Computed values

EV93 run on ClH4Na2O4Sc [P4/nmm, No. 129] finished: electron effective mass = 0.53 m_e
v2-sregTM run on Al3Co3TaW [Pmm2, No. 25] finished: density of states within about 0.2 eV of the Fermi level = 0.675 states/eV per atom, spin polarisation near the Fermi level = -16.08 %, largest spin moment on one atom = 1.407 μB
MS2 run on CN2Zn [P63/mmc, No. 194] finished: calculated smallest direct gap = 2.119 eV
r²SCAN run on Mg2Te3Zn [Immm, No. 71] finished: density = 5.398 g/cm³, mean distance to the nearest neighbour = 2.914 Å, lattice constant a = 4.154 Å, lattice constant b = 5.889 Å, lattice constant c = 12.49 Å, mean distance from the Mg site to its 6 nearest neighbours = 2.961 Å